HSE06 + spin-orbit coupling run on ZnxCd1−xTe (x = 0.875)/AlxGa1−xSb (x = 0.8125) heterojunction, (110) orientation, at the in-plane lattice constant of Al0.125Ga0.875Sb finished: ΔEv (Zn0.875Cd0.125Te relative to Al0.8125Ga0.1875Sb) = -0.497 eV, computed bandgap of Zn0.875Cd0.125Te = 1.84 eV, computed bandgap of Al0.8125Ga0.1875Sb = 1.37 eV
r2SCAN+rVV10 run on Fm-3m Co(100) on Fd-3m MgSc2S4(100) finished: shortest nearest-neighbour distance across the interface = 2.21 Å, interfacial dipole energy = -1.20 eV
r2SCAN+rVV10 run on Ag(100)/AgInSe2(110) finished: shortest nearest-neighbour distance across the interface = 2.72 Å, interfacial dipole energy = -0.565 eV
r2SCAN+rVV10 run on NiSi(001)/CaSe(100) (remark: this method failed a lab check: work of separation) finished: ideal work of separation (W_sep) = 0.767 J/m²
r2SCAN with HSE06 band edges run on Os3Sn/a-ZrO2 (remark: a learned potential made the glass; doubtful) finished: p-type SBH = 3.51 eV
r2SCAN+rVV10 run on LaSeF(10-10)/Si(110) finished: ideal work of separation (W_sep) = 0.739 J/m², shortest nearest-neighbour distance across the interface = 1.67 Å, interfacial dipole energy = -1.42 eV
r2SCAN+rVV10 run on Cr3Si(100)/Sm(0001), lattice match 2 finished: ideal work of separation (W_sep) = 3.46 J/m², shortest nearest-neighbour distance across the interface = 2.86 Å, Φ(Cr3Si) − Φ(Sm) = 1.55 eV
r2SCAN+rVV10 run on HfGe2(010)/Cu3Al(001) finished: ideal work of separation (W_sep) = 2.73 J/m², shortest nearest-neighbour distance across the interface = 2.49 Å, Φ(HfGe2) − Φ(Cu3Al) = -1.04 eV
r2SCAN+rVV10 run on Nb3Sn(100)/La2Sn2O7(100) finished: shortest nearest-neighbour distance across the interface = 1.89 Å
r2SCAN+rVV10 run on Fm-3m Ag(111) on P-3m1 BaMg2Bi2(0001) (remark: this method failed a lab check: work of separation) finished: ideal work of separation (W_sep) = 1.23 J/m²
r²SCAN run on hexagonal dinickel phosphide finished: E_form = -0.5 eV/atom; vs experiment: formation enthalpy = -44 kcal/mol (298 K)
r2SCAN+rVV10 with HSE06 band edges run on BaAgP(10-10)/InP(110) finished: ΔEv (BaAgP relative to InP) = 1.24 eV, ΔEc (BaAgP relative to InP) = 0.592 eV